Calculated properties

Within Boltzmann equation in r2SCAN+rVV10, HgGaSbTe (space group R3m, #160) (temperature: 300, grain: 1) (remark: without scattering by electrons) is found to have a BTE-calculated mean phonon thermal conductivity κ_ph at room temperature using the r²SCAN functional of 1.82 W/(m·K), a worst-direction phonon thermal conductivity k_ph at room temperature (Boltzmann transport, r2SCAN) of 1.20 W/(m·K), a κ_ph anisotropy ratio (max/min, 300 K, r2SCAN-BTE) of 1.78 and a direction-averaged κ_L (r2SCAN, phonon BTE, 300 K, grain size 1 nm) of 0.271 W/(m·K).
Within r2SCANh, Lu2MoO6 (space group C2/c) is found to have an optical dielectric constant of 4.29, a min ω_opt(Γ) of 72 1/cm and a max. Gamma-point phonon frequency (incl. LO/TO splitting) of 902 1/cm.
Within PBEsol, Fe4CoSiB2 (space group I4/mcm) is found to have a mean spin polarization of the phonon-limited electrical conductivity of 20 %, a maximum current spin polarization in any direction (electron–phonon scattering only) of 46 %, a magnitude of the average transport spin polarization (electron–phonon scattering only) of 20 % and a phonon contribution to the resistivity at room temperature along the best-conducting axis of 68.20 micro-ohm cm.
Within r2SCAN, BaSn3 (space group P6_3/mmc, #194) is found to have a formation energy from the elements of -0.48 eV per atom. As measured, BaSn3 (P63/mmc) has a formation enthalpy of -194.6 kJ/mol, or -0.5042 eV/atom.